Q: What does vdW-DF2 give for MnCo₂ [Cmcm]?
A: The average DOS within approximately ±0.2 eV of the Fermi level is 1.192 states/eV per atom.